Calculated properties

| Compound | Symmetry | System | Method | Remark | Result |
|---|---|---|---|---|---|
| AlN | - | carbon hopping between interstitial positions, q = -2 | RPA+ on r2SCAN's orbitals | In r2SCAN a form with the displaced host atom further from the guest, or the host further rearranged, lies up to 0.1 eV below the lowest compact form; this method missed its lab check | ΔE_m for three-dimensional migration 1.72 eV |
| TiO₂ | P4₂/mnm, #136 | chlorine hopping between interstitial positions, rutile, q = +1 | DFT-HSE06 | - | migration barrier E_m in the [0 0 1] direction 0.95 eV |
| SnO₂ | - | migration of the Cl_O–V_O pair, rutile, q = +3 | DFT-HSE06 | this method missed its lab check | ΔE_m for three-dimensional migration 1.86 eV |
| ZnS | - | bromine hopping between interstitial positions, zinc-blende, q = -1 | CCSD(T) embedded in RPA+ | this method missed its lab check | ΔE_m for three-dimensional migration 0.37 eV |
| NaCl-type CaSe | - | calcium hopping between interstitial positions, ion charge: 2, path: the easiest | HSE06 on a learned potential's paths | - | diffusion energy barrier 0.86 eV |
| BAs | - | Ca migration by the interstitial mechanism, zinc-blende, charge +2 | RPA+ on HSE06's orbitals | this method missed its lab check | ΔE_m for three-dimensional migration 2.38 eV |
| Al₂O₃ | - | gallium hopping between interstitial positions, corundum, q = +3 | DFT-HSE06 | this method missed its lab check | ΔE_m for three-dimensional migration 2.67 eV |
| SiC | - | cobalt hopping between interstitial positions, 3C, q = 0, unpaired electrons: 1 | RPA+ on HSE06's orbitals | this method missed its lab check | ΔE_m for three-dimensional migration 2.59 eV |
| Ag | Fm-3m | Mg migration by the vacancy mechanism, fcc, on Ag's site, paired with a vacancy of Ag | DFT-r2SCAN | - | ΔE_m for 3D migration 0.59 eV; maximum saddle-point energy of jumps in which the solute moves 0.41 eV; E_a for diffusion 1.44 eV; vacancy formation energy 0.86 eV; E_bind of the vacancy-impurity complex (attractive if > 0) 0.01 eV |
| BN | - | magnesium hopping between interstitial positions, zinc-blende, q = +2 | DFT-r2SCAN | this method missed its lab check | ΔE_m for three-dimensional migration 1.29 eV |
| Ga2O3 | - | Zr migration by the vacancy mechanism, β-phase, on Ga's site, paired with a vacancy of Ga, charge -2 | DFT-r2SCAN | r2SCAN's barrier changed by -0.36 eV from the smaller supercell to the larger, so it may not be converged in the cell's size; this method missed its lab check | activation energy for migration along [0 1 0] 2.12 eV |
| GaAs | - | P migration by the vacancy mechanism, zinc-blende, on As's site, paired with a vacancy of As, charge -1 | RPA+ on HSE06's orbitals | HSE06's own value at that k-point differs by 0.46 eV from that with the cell's usual sampling, so the defect's levels disperse or its state differs; The program warned of gap_may_close; this method missed its lab check | ΔE_m for three-dimensional migration 2.38 eV |
| EuHg3 | P63/mmc | Hg migration by the vacancy mechanism, path: the easiest | r2SCAN on a learned potential's paths | - | diffusion energy barrier 0.31 eV |
| MgO | - | oxygen vacancy migration, q = +2 | CCSD(T) embedded in RPA+ | not checked against measurements | migration energy for a nearest-neighbour jump of 2.97 Å 2.21 eV |
| InP | - | helium hopping between interstitial positions, q = 0 | RPA+ on HSE06's orbitals | - | ΔE_m for three-dimensional migration 0.54 eV |
| AlAs | - | carbon hopping between interstitial positions, q = -2 | CCSD(T) embedded in RPA+ | - | ΔE_m for three-dimensional migration 1.00 eV |